Simulation summary

When F_O in low-density a-InGaZnO4 (5.24 g/cm³) (charge -1, as a fluoride ion, with two electrons trapped near it, with F bonded to Zn at 1.98 Å, In at 2.20 Å) is calculated with DFT (r2SCAN) (remark: a learned potential made the glass; in a larger cell the conduction band may take its electrons), the highest harmonic wavenumber of the defect's atoms, with the host held is 341 cm-1 and the Bader charge of that F is -0.79 e.